Simulation summary

Q: What does r2SCAN+rVV10//rev-vdW-DF2 give for the reaction Ir(MeCp)(cod)* → Ir(cyclo[C(CH2)CHCHCHCH])(cod)* + H* on Ir(111) precovered with 5.6 NH per nm² (1.61 nm² cell, cod: 1,5-cyclooctadiene) (remark: the same calculation in rev-vdW-DF2 missed its lab check on clean surfaces' barriers; the layer has a lower arrangement that the search missed; the barrier may be too high, as the path starts above the reactants' lowest state; the search may have missed a lower arrangement of the layer; any barrier to entering the layer is left out)?
A: The transition-state energy referenced to the vapour-phase reactant is -0.22 eV.

Task: estimate the harmonic transition-state theory on RPBE//rev-vdW-DF2 result for the reaction CoCp(CO)2* → CoCp(CO)* + CO* on Co/Si-terminated CoSi(100) precovered with 14.1 Si per nm² (1.56 nm² cell) (remark: the surface itself rearranges; only an estimate, as no saddle converged; may be too fast, as any rise to the separated fragments isn't counted).
Answer: log10 of the reactive sticking probability at 300 °C -12.0

Task: estimate the r²SCAN result for Ti diffusion along the Σ11 (113)[1-10] symmetric tilt grain boundary in fcc Cu (remark: this method missed its lab check).
Answer: total activation energy for diffusion along [1-10] 1.39 eV, total activation energy for diffusion along [33-2] 1.73 eV, activation energy difference relative to bulk diffusion, along the easiest direction -0.48 eV and Qgb,min − Q_bulk + E_seg -0.65 eV

Task: estimate the PBE0-D3(BJ)/SMD//B3LYP-D4 result for the aqueous oxidation of the Si-Si bond of SiH(NH2)2-SiH3 (a cluster model of silicon-rich nitride) by HO2⁻ (stepwise oxidative pathway, 1 M etchant, 3 added explicit waters) (remark: this method missed its lab check; probably overstates the barrier, as another protonated group would leave first).
Answer: overall free-energy barrier ΔG‡ (25 °C, largest climb from the reactants or any earlier minimum, even an off-pathway one) 30.5 kJ/mol and base-10 logarithm of the per-bond Eyring rate in s⁻¹ at 25 °C and an etchant concentration of 1 mol L⁻¹ 7.4

Task: estimate the RPBE-D3//r2SCAN+rVV10 result for adsorption system of SiF4 on hydroxylated In2O3(111) (bixbyite), 3.4 bridging OH nm^-2 (associative (non-dissociative) adsorption at 0.56 nm⁻²) (remark: not checked against measurements).
Answer: ΔE_ads (negative means binding) -1.00 eV

Q: What does ωB97M-V/SMD//B3LYP-D4 give for hydrolysis of the Ga-O bond of Ga(OH)2(H2O)-OSi(OH)3 under acidic conditions with H3O⁺ in aqueous solution (cluster model of a silicate of Ga) (hydrolysis reaction, 3 additional explicit waters, etchant concentration 1 mol/L) (remark: this method missed its lab check; includes the metal's uptake of water; the metal may hold too few waters; forms with a further bridge, which can be much lower, were left out)?
A: The ΔGRC relative to isolated reactants (T = 25 °C) is -14.4 kJ/mol and the relative free energy of the product complex (PC) at 25 °C, with the sum of the isolated reactants set to zero is 1.3 kJ/mol.

Q: What does r2SCAN+rVV10 give for the etch step *SnF + *O + HF(g) + H2O(g) → *SnF-F + *O-H + H2O(g), where F is shared with Sn and Sn (HF splitting its H-F bond over SnF and O, with H2O as the proton's relay) on fluorinated rutile SnO2(110), with 4.7 terminal F and 4.7 bridging F per nm² (1.29 nm² cell) (remark: sensitive to the slab's thickness; the saddle covers only a later part of the step)?
A: The tin-fluorine distance in the transition-state geometry, for the bond that forms is 3.66 angstrom, the O-H distance at the transition state (a bond that the reaction forms, shorter of two) is 0.99 Å, the O-H distance at the transition state (a bond that the reaction forms, longer of two) is 2.91 Å, the F-H separation at the saddle point (bond broken in the reaction) is 1.93 angstrom, the O-H separation at the saddle point (bond broken in the reaction) is 0.98 angstrom and the lower bound on the imaginary frequency of the transition state is 131 1/cm.

Q: What does TASK on r2SCAN geometries give for hafnium-doped Ga2O3 in the α (R-3c) phase (Hf on 6.25% of Ga sites, 2.6×10²¹ Hf atoms per cm³) (neutral dopants on a regular lattice, r2SCAN cell of the dopant-free crystal, SOC off) (remark: not checked against measurements)?
A: The M_rms·V_cell for dopant scattering of electrons (q = 0.86 Å⁻¹, states 1.91 eV from Ec) is 24 eV Å³.

Q: What does r²SCAN give for a Ga atom (with a share of the trapped electrons; neighbours O at 1.89, 1.91 and 2.03 Å; nearest metal Ga at 2.44 Å; 2.77 Å from the defect) at interstitial H (charge -1; as a hydroxyl; nearest metals Ga at 2.2 Å, In at 2.6 Å, Ga at 2.8 Å, Ga at 2.8 Å and Ga at 3.1 Å) in amorphous In-Ga oxide (In:Ga = 1:5) (remark: not checked against measurements; a learned potential made the glass; metals trap two of the electrons, and in HSE06 such forms are almost never as stable as charge +1; includes a lasting rearrangement of the glass; without the cell's charged background, about 0.2 eV higher per unit of positive charge; with the core hole its sign may differ)?
A: The initial-state contribution to the Ga 1s binding energy shift from the average over Ga atoms in the defect-free film is -0.02 eV and the initial-state contribution to the Ga 1s binding energy shift, referenced to the same atom with no defect present is -0.17 eV.

Q: What does ωB97X-D3(BJ) give for the gas-phase abstraction ScCp2Cl + GeH3 → ScCp2 + GeH3Cl?
A: The Hirshfeld stockholder charge on the first product's scandium atom is 0.34 e, the Ge–Cl internuclear separation for the new bond in the second-listed product is 2.15 angstrom, the Mayer bond index for the Ge-Cl bond formed in the second product is 1.01 and the q(Ge) (Hirshfeld, second product) is 0.33 e.

Task: estimate the PBE0-D3(BJ) on r2SCAN+rVV10 geometries result for one CH4 molecule in As2Se3 in the amorphous state (most stable location in one simulation box, center-to-nearest-atom distance in undisturbed glass: 2.57 Å, shortest contact: H···Se 2.80 Å) (remark: not checked against measurements; a learned potential made the glass).
Answer: gas insertion energy E_ins (w.r.t. the free gas, negative for binding) -0.20 eV

Q: What does binary-encounter-Bethe (BEB) theory on G0W0 levels//ωB97X-D3(BJ) give for gaseous HfF2(NH3) (name: amminedifluorohafnium) (remark: not checked against measurements; the spin-orbit correction may lower a closed shell slightly too much)?
A: The total electron ionization (EI) cross-section maximum is 11.1 Å² and the E(σ_max) for electron-impact ionization is 76 eV.

Task: estimate the harmonic transition-state theory on r2SCAN+rVV10//rev-vdW-DF2 result for the reaction CH3CHOH* → CH2CHOH* + H* on Pt(111) (remark: the same calculation in rev-vdW-DF2 missed its lab check on barriers).
Answer: log10 of the forward rate constant in s⁻¹ at 200 °C 6.6, log10 of the forward rate constant in s⁻¹ at 300 °C 7.7, log10 of the forward rate constant in s⁻¹ at 400 °C 8.4 and log10 of the reverse rate constant in s⁻¹ at 300 °C, per site at unit coverages 4.4

Q: What does LAK on r2SCAN geometries give for an O atom (bonded to 3 In and 1 Zn; 2.89 Å from the defect) at interstitial H (charge -1; as a hydroxyl; nearest metals Zn at 2.4 Å, In at 2.6 Å, In at 2.7 Å, Ga at 2.9 Å and Zn at 2.9 Å) in amorphous In-Ga-Zn oxide (In:Ga:Zn = 1:1:2) (remark: such values missed their lab check; a learned potential made the glass; it may ionize in a larger cell; metals trap two of the electrons, and in HSE06 such forms are almost never as stable as charge +1; includes a lasting rearrangement of the glass)?
A: The electric quadrupole coupling constant C_Q of the O-17 nucleus is -1.97 MHz.

Task: estimate the transition-state theory on RPBE//r2SCAN+rVV10 result for the reaction O-H* + O-AlMe(OiPr)* → (O)2Al(OiPr)* + CH4 (later ligand exchange; following O-H* + AlMe2(OiPr) → O-AlMe(OiPr)* + CH4; the grafted Al is bonded to one O and one OH of the surface) on Si(100)-(2×1), with one OH and one H on each dimer, and every OH on the same side of the row (1.18 nm² cell) (remark: r2SCAN+rVV10 missed its lab check on barriers).
Answer: log₁₀[k(100 °C)/s⁻¹] for the barrier-crossing step 4.1, log₁₀[k(200 °C)/s⁻¹] for the barrier-crossing step 5.9, log₁₀[k(300 °C)/s⁻¹] for the barrier-crossing step 7.1 and log₁₀[k(400 °C)/s⁻¹] for the barrier-crossing step 7.9

Task: estimate the r2SCAN with a full core hole result for an O atom (neighbours Ga at 1.94 Å (which has 5 O), In at 2.10 Å (6 O), Ga at 2.13 Å (6 O), In at 2.14 Å (5 O)) in amorphous In-Ga oxide (In:Ga = 1:2) (defect-free, quenched sample 1, rearranged to a lower form, 1 eV broadening, energy scale calibrated to ZnO's measured peak) (remark: such values missed their lab check; a learned potential made the glass).
Answer: rising-edge energy at 0.25 Mb in the O K-edge absorption spectrum 531.86 eV, O K-edge XAS centroid (528–548 eV) 538.64 eV, energy of the 1st of 2 peaks in the oxygen K-edge X-ray absorption spectrum 533.3 eV and energy of the 2nd of 2 peaks in the O K-edge XANES 538.8 eV

Q: What does r2SCAN ΔSCF on r2SCAN+rVV10 geometries give for a C atom (bonded to 3 H and Si; one of 3 alike) of intact adsorbed SiMe3(OMe) on bare Mo(110) (coverage 0.89 per nm²) (remark: not checked against measurements; the hole is probably overscreened in this small cell; a charge-transfer final state, so the main line may lie higher)?
A: The core-level C 1s binding-energy shift (relative to C bonded to 3 H and Si in gaseous SiMe3(OMe), after adding the adsorbate-free surface's work function) is 0.24 eV.

Task: estimate the ωB97M-V//r2SCAN+rVV10 result for the ligand transfer Cl* + Hhfac → hfac* + HCl, which hands hfac to a top Ga atom (originally bonded to 3 N and 2 Cl) on GaN(0001) with 0.75 ML Cl (relative to top-layer Ga) (1.05 nm² surface cell) (remark: r2SCAN+rVV10 missed its lab check on barriers; a higher saddle may lie on the way; a lower path may exist; the polar slab has an unscreened field).
Answer: energy barrier from the adsorbed state 1.09 eV and energy of the TS referenced to the separated reactants 0.57 eV

Task: estimate the DD-RSH-CAM result for K_Si in zircon-type hafnium silicate.
Answer: (-/0) charge transition level above the VBM 3.51 eV, (-/0) charge transition level below the CBM 5.38 eV, (3-/-) charge transition level above the VBM 4.38 eV and (3-/-) charge transition level below the CBM 4.51 eV

Task: estimate the LDA on rescaled PBEsol geometries result for the triangular-microfaceted close-packed step (B step) between Ti-terminated (111) terraces of cubic TiN (titanium nitride) (Fm-3m, no. 225) (unreconstructed single-layer step, vicinal (553) surface, terrace width 11.2 Å, second most stable edge termination in PBEsol at mid-range chemical potentials, lowest-coordinated atom Ti (CN 2), deficit of 0.33 N atoms per period relative to bulk and terraces) (remark: the same calculation in r2SCAN+rVV10 missed its lab check; the unreconstructed terrace may be unstable against steps).
Answer: step formation energy per period at chemical potentials midway between the elemental limits 942 meV, step formation energy β per unit length (chemical potentials halfway between the elemental limits) 318.5 meV/Å, step energy per repeat unit under Ti-rich conditions (Δμ_Ti = 0 relative to elemental Ti) 216 meV and step energy per repeat unit under N-rich conditions (Δμ_N = 0 relative to elemental N) 1668 meV

Q: What does DD-r2SCAN give for C on O's site in hexagonal La2O3 (P-3m1) (net spin 1 μB at charge +3 and 2 μB at charge +2, in a metastable form at charge +3) (remark: one charge is never the lowest (negative U); the host also self-traps holes; such barriers missed their lab check, and real ones can be far lower)?
A: The hole capture barrier from Marcus theory (initial charge state +2) is 0.24 eV.

Task: estimate the r2SCAN molecular dynamics result for a recoiling Al atom in AlSb (F-43m) (bonded to 4 Sb, 144-atom cell at 0 K, kicked along [-1 -0.72 0.65], 11° from pointing at a bonded neighbour, on a line that passes 0.5 Å from the Sb atom 2.6 Å ahead, one trajectory after a recoil of 18.8 eV).
Answer: distance between the recoiling atom and its original site 3.91 fs into the recoil 0.45 angstrom, distance between the recoiling atom and its original site 4.91 fs into the recoil 0.56 angstrom, distance between the recoiling atom and its original site 7.02 fs into the recoil 0.78 angstrom, distance between the recoiling atom and its original site 10.88 fs into the recoil 1.09 angstrom, distance between the recoiling atom and its original site 16.12 fs into the recoil 1.21 angstrom and distance between the recoiling atom and its original site 24.43 fs into the recoil 1.06 angstrom

Task: estimate the HISS result for Ca_Ga in beta-gallium oxide (C2/m, no. 12) (Ga site, CN = 6 (O), d_avg = 2.00 Å, M = 2 μB (q = +1), 1 μB (q = 0), metastable at q = 0) (remark: such values missed their lab check).
Answer: lattice relaxation energy in charge state +1, starting from the relaxed structure of charge state 0 1.32 eV, Huang–Rhys factor for lattice relaxation after the charge-state change 0 → +1, evaluated in charge state +1 37, 1D effective phonon energy ħΩ, charge +1, +1/0 CCD 31 meV, lattice relaxation energy in charge state 0, starting from the relaxed structure of charge state +1 1.50 eV, Huang–Rhys factor for lattice relaxation after the charge-state change +1 → 0, evaluated in charge state 0 36 and 1D effective phonon energy ħΩ, charge 0, +1/0 CCD 37 meV

Task: estimate the r2SCAN+rVV10 result for the 4H-SiC(0001) surface with every top-layer Si capped by one H, after 3.1 H per nm² are exchanged for I (0.98 nm² surface cell) (remark: from a provisional projection; on the hexagonally stacked one of this polytype's two terraces).
Answer: mean ICOHP in the starting surface of the silicon–carbon back bonds that remain intact, surface Si subsequently bonded to 1 added I -7.02 eV and bond-averaged ICOHP for intact back bonds from surface Si with 1 added I to neighboring C, after modification -7.11 eV

Task: estimate the HSE06 on r2SCAN geometries result for a Zn atom (bonded to 4 O at 1.95 to 2.13 Å) in a-InGaZnO (In:Ga:Zn = 2:1:3) (defect-free, melt-quenched sample 5) (remark: such values missed their lab check; a learned potential made the glass).
Answer: C_Q(⁶⁷Zn) 22.3 MHz

Q: What does r2SCAN on HSE06 geometries give for N on P's site next to a vacancy of P in zinc-blende InP (F-43m) (charge 0, spin 1/2, about C1 symmetry, nucleus: P with 4 In at 2.54 to 2.63 Å, 6.3 Å from the atom with the most spin) (remark: this charge is never the stable one)?
A: The site spin magnetisation (Voronoi-cell integration) is 0.011 electrons.

Task: estimate the HSE06-D3(BJ)//r2SCAN+rVV10 result for the reaction In* + 3 F* + 3 CF3COOH(g) → In vacancy + In(CF3COO)3(g) + 3 HF(g) at a top In atom (originally bonded to 6 F) on InF3 surface with (01-12) orientation (1.17 nm² surface cell) (remark: r2SCAN+rVV10 missed its lab check on which materials etch).
Answer: overall reaction energy per removed atom 3.60 eV

Task: estimate the HSE06-D3(BJ)//r2SCAN+rVV10 with a ωB97M-V cluster correction result for the etch step (*Ge)2(*GeH)Ge(OH) + HCl(g) → (*Ge)(*GeH)GeCl(OH) + *GeH (HCl breaking the Ge-Ge back bond) on (100)-oriented germanium (2×1 surface, 1 OH + 1 H on each dimer, all OH on one side of the dimer row) (the Ge atom with initial neighbours O 1.80 Å, Ge 2.44 Å, Ge 2.45 Å, Ge 2.52 Å, cleaving its 2.45 Å bond, 1.28 nm² slab cell) (remark: r2SCAN+rVV10 missed its lab check on barriers; a higher saddle may lie on the way; a lower path may exist; a proton is already shared or passed in the adsorbed state; the saddle covers only a later part of the step).
Answer: activation energy Ea with respect to the adsorbed reactant state 2.36 eV

Task: estimate the rev-vdW-DF2//r2SCAN+rVV10 result for the etch step *Al + *OH + HCl(g) + H2O(g) → *Al-Cl + H2O(g) + H2O(g) (HCl turning OH into H2O, with H2O as the proton's relay) on AlN(0001) face with θ_OH = 3/4 and θ_H2O = 1/4 on the topmost Al sites (1.00 nm² surface cell) (remark: not checked against measurements; a better way to the gas may need less; other bonds change too; the polar slab has an unscreened field; the product has a lower form; the product is barely a minimum; the surface is metastable, as it has a lower form).
Answer: combined desorption energy of the two volatile products 2.62 eV

Task: estimate the PBEsol on HSE06 geometries result for Sc_Zr in monoclinic zirconia (charge 0, spin 1/2, about C1 symmetry, nucleus: Sc with 7 O at 2.06 to 2.35 Å, part of the defect, 2.2 Å from the atom with the most spin) (remark: a lower, rearranged state exists).
Answer: site spin magnetisation (Voronoi-cell integration) -0.009 electrons

Task: estimate the B3LYP-D4/C-PCM result for the first transition state in the aqueous cleavage of the Si-N bond of Si(CH3)(OH)2-NHSiH3 (a cluster model of SiCN) by HF with HCl (3 further explicit waters, etchant at 1 mol/L, its parts already together, associative path; at this point: Si-F forms and H transfer).
Answer: Si–N distance to the leaving group 1.926 angstrom, imaginary frequency magnitude 224 1/cm, d(Si–F) of the forming bond 2.278 angstrom and angle between the forming bond and the leaving-group bond 176 degrees

Q: What does PBEsol ΔSCF on r2SCAN geometries give for S on As's site next to a vacancy of As in CuAu-I ordered InGaAs2 (P-4m2) (In and Ga in alternate (001) planes (the real alloy is mostly random), charge 0, atom: In with 1 Ga at 2.71 Å, 2 As at 2.79 to 2.80 Å and 1 In at 2.92 Å, part of the defect) (remark: such values missed their lab check, which had only other elements; one k-point can split like atoms by about 0.3 eV)?
A: The In 3d core-electron binding energy shift (ΔCEBE) relative to the pristine lattice is -0.19 eV.